Simulation summary

* amorphous In-Ga-Zn-O (In:Ga:Zn = 2:1:2), In atom (bonded to 4 O; to 5 O without the defect; 2.30 Å from the defect) at an O vacancy (charge +2; the missing O was bonded to 2 In and 1 Zn; nearest metals In at 2.2 Å, In at 2.3 Å, Zn at 2.5 Å, Zn at 2.9 Å and Ga at 3.5 Å): HSE06 on r2SCAN geometries (remark: such values missed their lab check, which had only other elements; a learned potential made the glass) ¹¹⁵In quadrupolar coupling constant C_Q 267 MHz
* aqueous cleavage of the Ge-O bond of Ge(GeH3)3-OH (a cluster model of germanium) by F⁻, 3 further explicit waters, etchant at 1 mol/L, associative path: ωB97M-V/SMD//B3LYP-D4 (remark: this method missed its lab check; rough, as its top isn't a saddle) gas-phase electronic term ΔE‡_gas of the Gibbs energy of activation at 25 °C -46.8 kJ mol⁻¹, continuum solvation component of the Gibbs free energy barrier at 25 °C 59.3 kJ mol⁻¹, ΔZPE term of the free-energy barrier ΔG‡ at 25 °C 6.1 kJ mol⁻¹, thermal enthalpy component of the free energy barrier at 25 °C -1.1 kJ mol⁻¹
* wurtzite ZnO doped with 8.33% Be on the cation sites, (0001) film at +3% biaxial strain, one quasi-random Zn44Be4O48 cell, uniform polarization reversal through the layered hexagonal structure: PBEsol (remark: not checked against measurements) barrier height for polarization switching 133.3 meV per formula unit, reaction energy of polarization switching, E_final − E_initial, without dopant rearrangement 0.1 meV per formula unit, spontaneous polarisation along c, taken as half the switched charge 76.0 μC/cm2
* rhombohedral GeTe (space group #160), polar rhombohedral structure, in shear on (0001) along [-12-10], other stresses relaxed: r2SCAN (remark: past the peak, where the crystal may have given way) relative volume change at 6.1% shear strain 0.4 %